Calculated properties

At the PBE0-D3(BJ) on r²SCAN+rVV10 geometries level, the reaction Ge-O + HCl → Ge-Cl + H-O of one molecule with one Ge-O bond in amorphous GeO2 (at one 1.74 Å bond picked for a low product, with the attacked Ge bonded to 4 O, and the leaving O to 2 Ge at an angle of 136° to the bond) (remark: a learned potential made the glass) shows a computed supercell bandgap at the Γ point prior to insertion of the molecule of 6.01 eV and a computed zone-center band gap of the supercell with the intact molecule next to the reaction site of 5.39 eV.
According to PBEsol, NaCl-type MgO with 1 Cd substituted for Mg per 16 formula units (stress-free, space group Im-3m) (remark: not checked against measurements) has a lowest optical phonon frequency at q = 0 (32-atom cell, no non-analytic correction) of 154 cm^-1 and a Gamma-point frequency of the top optical branch (32-atom cell, nonanalytic term omitted) of 620 cm^-1.
According to optB88-vdW//rev-vdW-DF2, the reaction Mo(cyclo[CCHCHCHCH])* → Mo* + cyclo[CCHCHCHCH]* on Mo/Si-terminated tetragonal MoSi2(110) (remark: the same calculation in rev-vdW-DF2 missed its lab check; DFT didn't follow the whole path) has an intrinsic activation energy of the surface step, from the adsorbed reactant of 1.92 eV.
According to HSE06, a carbon-for-oxygen substitution neighboring a sulfur-for-oxygen substitution (CO–SO) in monoclinic HfO2 (charge +1, spin 1/2, on the O site with 3 Hf at a mean 2.08 Å and the O site with 3 Hf at a mean 2.08 Å, about C1 symmetry, nucleus: Hf with 6 O at 2.04 to 2.29 Å and 1 S at 2.62 Å, 3.44 Å from the atom with the most spin) has a ∫(ρ↑ − ρ↓) dV over the atom's Voronoi cell of 0.040 electrons, a spin-up minus spin-down s occupation in the atom's PAW sphere of 0.001 electrons, a p-orbital spin population in the atom's PAW sphere of 0.003 electrons and a d-orbital spin population in the atom's PAW sphere of 0.027 electrons.
At the r²SCAN level, wurtzite AlN with Zn on 8.33% of the cation sites and Zr on 8.33% of the cation sites ((0001) film at -2% biaxial strain, one quasi-random Al40Zn4Zr4N48 cell, uniform polarization reversal through the layered hexagonal structure) (remark: not checked against measurements) shows an activation barrier for ferroelectric switching of 504.8 meV per formula unit, a ΔE between final and initial polarization states, E_final − E_initial, with dopants kept on their original sites of 4.0 meV per formula unit and a ferroelectric polarization Ps along c, half of the total reversal 2P_s of 135.5 μC cm⁻².
According to RPBE//r²SCAN+rVV10, the etch step (*Ge)GeH2(OH) + H2O(g) → *GeH + GeH2(OH)2(g) (H2O breaking the last Ge-Ge back bond) on hydrogen-terminated germanium (111) with one Ge-H bond per top-layer atom (A_cell = 1.25 nm²) (remark: r2SCAN+rVV10 missed its lab check on barriers) has an activation energy from the adsorbed state of 1.39 eV, an ETS (relative to separated reactants) of 1.41 eV and a reverse activation barrier with respect to the adsorbed final state of 1.16 eV.
According to rev-vdW-DF2 with HSE06 band edges, the platinum interstitial (Pt_{i}) in ZrHfO4 in P21 (ordered structure, atoms exchanged with the bulk elements) (remark: a lower state may be missing; not checked against measurements) has a formation energy (EF = Eg/2) of 6.25 eV and a most stable charge state with the Fermi level at midgap of 0.00 e.
At the HISS level, the C interstitial near the Al2O3/4H-SiC(0001) interface (2.8 Å into the amorphous Al2O3 from interface 1, the Si face, (0001), of 4H-SiC against Al2O3, bonded to 1 Al + 2 O at charge +2, bonded to 2 Al + 1 H + 1 O at charge -2) (remark: one site in one model; shallow levels aren't counted; its rebonding leaves an atom further out short of a bond; the defect moves or rebonds away from this site; its depth differs with its charge) shows a lowest-formation-energy charge state with the Fermi level at the valence band edge of 4H-SiC of 2 e and a thermodynamically stable charge state with the Fermi level at the 4H-SiC CBM of -2 e.
According to ωB97X-D3(BJ), the gas-phase insertion SiHCl3 + SiHCl → SiHCl2SiHCl2 has a q(Si) at the reaction center of the product molecule (Hirshfeld) of 0.26 e.
At the HSE06 level, an yttrium-for-aluminum substitution neighboring a zinc-for-aluminum substitution (YAl–ZnAl) in α-Al2O3 (charge 0, spin 1/2, about C1 symmetry, nucleus: O with 4 Al at 1.86 to 2.00 Å, 2.48 Å from the atom with the most spin) shows an isotropic hyperfine parameter a for ¹⁷O of -12.6 MHz, an anisotropic ¹⁷O hyperfine coupling constant b (A∥ = a + 2b) of -14.3 MHz, a ∫(ρ↑ − ρ↓) dV over the atom's Voronoi cell of 0.080 electrons, a spin-up minus spin-down s occupation in the atom's PAW sphere of 0.002 electrons and a p-orbital spin population in the atom's PAW sphere of 0.071 electrons.
At the r²SCAN-D4//ωB97X-D3(BJ) level, gaseous MnCp(CO)(NCMe) (name: (acetonitrile)(carbonyl)(cyclopentadienyl)manganese) (remark: a ground state's spin is unsure) shows a change in electronic energy from triplet to quintet of 0.77 eV.
According to TASK, C_O defect near the interface between amorphous Al2O3 and the amorphous In3GaZn2O8 beneath it (depth in a-Al2O3 = 0.3 Å, relative to interface 1) (remark: one site in one model; shallow levels aren't counted; includes a wider rearrangement of the stack) has an equilibrium trap charge state with EF at Ev of a-In3GaZn2O8 of 6 e and a most stable charge state when EF lies at the CBM of a-In3GaZn2O8 of -2 e.
According to r²SCAN, InAs in F-43m (constant hydrostatic P = 8 GPa, tension ∥ [100], other σij relaxed, σ and ε referenced to the state under P alone) (remark: past the first instability in r2SCAN) has a lateral strain normal to both the tensile axis and [010] at 32.5% elongation of -11.2 %.
According to r²SCAN, an N vacancy with added 2 H near the interface of Al2SiO5 on GaN(0001) (1.5 Å into the GaN from interface 1, the Ga face, (0001), of GaN against Al2SiO5) (remark: one site in one model; a metastable level in HSE06; the defect moves or rebonds away from this site; includes a wider rearrangement of the stack; the same calculation in HSE06 missed its lab check) has a defect transition level (+3/+2) above EV of GaN of 1.81 eV.
At the PBE0-D3(BJ)/SMD//B3LYP-D4 with no outer waters level, the aqueous equilibrium [Ta(C2H3O2)(OH)5]⁻ + C2H4O2 ⇌ [TaO(C2H3O2)2(OH)2(H2O)]⁻ + H2O (ligand, in any protonation state: acetate) (remark: not checked against measurements, and ωB97M-V/SMD's mean absolute error on binding constants is 9.3 log units) shows a decadic logarithm of Keq at 25 °C of 2.9.
At the r²SCAN level, an O atom (neighbours In at 2.05 Å (which has 4 O), In at 2.06 Å (5 O), In at 2.15 Å (6 O); 3.3 Å from the defect) at an O vacancy (charge +2; the missing O was bonded to 4 In; nearest metals In at 2.3 Å, In at 2.5 Å, In at 2.7 Å, In at 2.8 Å and Zn at 3.1 Å) in a-InZnO (In:Zn = 1:1) (remark: not checked against measurements; a learned potential made the glass; includes a lasting rearrangement of the glass; without the cell's charged background, about 0.2 eV higher per unit of positive charge; with the core hole its sign may differ) shows an initial-state O 1s core-level binding energy shift relative to the O average in the defect-free film of 0.26 eV and a change in the atom's initial-state O 1s binding energy on introducing the defect of 0.49 eV.
At the r²SCAN ΔSCF on r²SCAN+rVV10 geometries level, a C atom (bonded to 3 H and C; one of 2 alike) of intact adsorbed HNEt2 on bare Rh(111) slab (coverage = 1.01/nm2) (remark: not checked against measurements) shows a core-level C 1s binding-energy shift (relative to C bonded to 3 H and C in gaseous HNEt2, after adding the adsorbate-free surface's work function) of -0.73 eV, an initial-state part of the C 1s shift (relative to C bonded to 3 H and C in gaseous HNEt2, after adding the adsorbate-free surface's work function) of 1.57 eV and a final-state (screening) part of the C 1s shift (relative to C bonded to 3 H and C in gaseous HNEt2, after adding the adsorbate-free surface's work function) of -2.30 eV.
At the HSE06 on r²SCAN geometries level, a Ga atom (bonded to 4 O; 2.22 Å from the defect) at an O vacancy (charge +2; the missing O was bonded to 2 Ga and 1 Zn; nearest metals Zn at 2.0 Å, Ga at 2.2 Å, Ga at 2.9 Å, Zn at 3.3 Å and Ga at 3.5 Å) in amorphous Ga-Zn oxide (Ga:Zn = 1:1) (remark: such values missed their lab check; a learned potential made the glass) shows a ⁷¹Ga quadrupolar coupling constant C_Q of 27.0 MHz.
At the r²SCAN+rVV10 level, H-adsorbed cubic TaN(100) (θ = 5.2 H/nm², initially adsorbate-free surface) (0.77 nm² slab cell) (remark: r2SCAN+rVV10's magnetism here may be an artefact; the slab may be too thin; the starting surface has a lower form) shows a number of broken back bonds per cell of 0.
At the rev-vdW-DF2 level, H elimination from adsorbed cyclo[CH(SiH2)CHCHCHCH] to cyclo[CH(SiH)CHCHCHCH]* and H* on the C54-TiSi2(131) surface terminated by both Si and Ti (axes a < b < c) (remark: not checked against measurements; an adsorbate has partly split) shows a ΔEr (each adsorbed species calculated separately) of -0.13 eV.
According to r²SCAN ΔSCF, a hydroxyl's O at an O vacancy holding two H (charge +2) in a-InGaO (In:Ga = 2:1) (remark: a learned potential made the glass; without the cell's charged background, about 0.2 eV higher per unit of positive charge; some sites include a lasting rearrangement of the glass) has an average O 1s binding energy shift of 8 sites with respect to the O average in the defect-free film of 1.55 eV, an O 1s core-level binding energy shift relative to the O average in the defect-free film (minimum over 8 sites) of 1.07 eV and a maximum ΔEB(O 1s) over 8 sites, referenced to the mean for O in the defect-free film of 2.26 eV.
According to ωB97X-D3(BJ), the reactant-complex minimum on the gas-phase potential energy surface for the protolysis ZrF4 + (CH3)3CNH2 → Zr((CH3)3CNH)F3 + HF (in the singlet electronic state) has a length of the Zr–F bond that is cleaved in the reaction of 1.93 Å, a Zr–F Mayer BO (bond cleaved in the reaction) of 0.86, a length of the H–N bond that is cleaved in the reaction of 1.02 Å, a H–N Mayer BO (bond cleaved in the reaction) of 0.95, a Zr-N bond distance (bond that forms during the reaction) of 2.44 Å and a Mayer bond order for the zirconium–nitrogen bond established in the course of the reaction of 0.31.
At the DD-PBE0 on HSE06 geometries level, an iridium-for-silicon substitution (IrSi) in β-Si3N4 (charge 0, spin 1/2, about Cs symmetry, nucleus: N with 3 Si at 1.72 Å, 4.41 Å from the atom with the most spin) shows an isotropic part of the nitrogen-14 hyperfine tensor of 3.73 MHz, a ¹⁴N anisotropic hyperfine constant b (A∥ = a + 2b) of 0.82 MHz, a ¹⁴N nuclear quadrupole coupling constant of -2.24 MHz and a ∫(ρ↑ − ρ↓) dV over the atom's Voronoi cell of 0.014 electrons.
At the r²SCAN ΔSCF on r²SCAN+rVV10 geometries level, an I atom (bonded to Ga; accepting an H bond from O; one of 3 alike) of intact adsorbed GaI3 on α-cristobalite SiO2(101) with 4.9 single silanols per nm² (coverage 0.61 per nm²) (remark: its lab check passed, but had no case like this) shows a BE(I 3d5/2) relative to E_vac of the surface prior to adsorption (single-line experimental calibration) of 625.59 eV.
According to r²SCAN, an O atom (bonded to 2 In and 2 Zn; 3.78 Å from the defect) at two interstitial H from a split H2 (charge 0; as one H on metal and a hydroxyl; the metals nearest to either H are Zn at 1.6 Å, Zn at 2.4 Å, Zn at 2.5 Å, In at 2.6 Å and In at 2.7 Å) in amorphous In-Zn oxide (In:Zn = 1:5) (remark: not checked against measurements; a learned potential made the glass; includes a lasting rearrangement of the glass; with the core hole its sign may differ) has an initial-state O 1s core-level binding energy shift relative to the O average in the defect-free film of 0.33 eV and a change in the atom's initial-state O 1s binding energy on introducing the defect of 0.08 eV.
According to r²SCAN, a hafnium-for-yttrium substitution neighboring a silicon-for-yttrium substitution (HfY–SiY) in cubic Y2O3 (charge -2, Y position with CN 6 and d(Y–O) = 2.25–2.33 Å, plus Y position with CN 6 and d(Y–O) = 2.28 Å) has an O Bader charge (one atom, 2.0 Å from the defect center) of -1.36 e, an O Bader charge (one atom, 2.1 Å from the defect center) of -1.40 e, an O Bader charge (one atom, 2.3 Å from the defect center) of -1.58 e, an Y Bader charge (one atom, 2.9 Å from the defect center) of 2.20 e, a net Bader charge of one oxygen atom located 3.2 Å from the center of the defect, for the lower-valued of 2 kinds of site there of -1.59 e and a q_Bader(O) at 3.2 Å from the defect centre (mean of 2 atoms, higher-valued of 2 distinct sets there) of -1.44 e.
At the HSE06 level, a rhodium-for-tungsten substitution (RhW) in WO3 in P21/c shows a nearest-neighbour Rh–O distance, charge state -1 of 1.73 Å, a displacement of Rh from the lattice site in charge state -1 of 0.20 Å, a nearest-neighbour Rh–O distance, charge state -2 of 1.83 Å, a displacement of Rh from the lattice site in charge state -2 of 0.17 Å, a nearest-neighbour Rh–O distance, charge state -3 of 1.94 Å and a displacement of Rh from the lattice site in charge state -3 of 0.19 Å.
According to optB88-vdW//rev-vdW-DF2, H atom adsorbed on Ir(111) at a CO precoverage of 3.9 nm⁻² (slab cell with a surface area of 1.03 nm²) (remark: the same calculation in rev-vdW-DF2 missed its lab check on clean surfaces) has a formation energy relative to H2(g) of -0.34 eV and a ΔE_ads relative to the clean surface (positive = weaker adsorption) of 0.13 eV.
At the rev-vdW-DF2 level, an ordered monolayer of the amine C6H7N (R-NH2 → RNH2*, R = phenyl) on adsorbate-free Pt(111) surface (coverage 3.75 molecules nm⁻², 1 per surface cell) (remark: this kind of calculation missed its lab check; such tilts were far too large) shows a tilt angle of the tails relative to the surface normal of 48 deg.
According to r²SCAN on r²SCAN+rVV10 geometries, the reaction Si-N + H2 → Si-H + H-N of one molecule with one Si-N bond in hydrogenated amorphous silicon carbonitride (SiCN:H) with 21% H (modelled as Si46N32C26H28) (at one 1.81 Å bond picked as typical, with the attacked Si bonded to 3 N and 1 C, and the leaving N to 3 Si at angles of 113° and 121° to the bond) (remark: the same calculation in r2SCAN+rVV10 missed its lab check on reaction energies; the glass is a bond-switching model; other bonds change too; this glass's gap and easiest reactions may be those of defects) has an overall reaction energy from the free gas molecule and guest-free glass to the product (negative if downhill) of 1.11 eV.
At the r²SCAN level, Mg_{i} diffusion in TaC in Fm-3m shows a net atomic charge of Mg from Bader analysis, lowest-energy state of 1.55 e, a μ(Mg) in the lowest-energy state of 0 μB, a relaxation volume in the lowest-energy state of 18.9 Å³, a minimum Mg-C distance in the ground state of 1.99 Å and a minimum Mg-Ta distance in the ground state of 2.34 Å.
At the DD-PBE0 on HSE06 geometries level, a boron-for-silicon substitution neighboring a boron-for-silicon substitution (BSi–BSi) in zinc-blende SiC (3C polytype, charge -1, spin 1/2, about Cs symmetry, nucleus: Si with 4 C at 1.88 to 1.90 Å, 4.92 Å from the atom with the most spin, mean of 2 alike) shows a ∫(ρ↑ − ρ↓) dV over the atom's Voronoi cell of 0.010 electrons.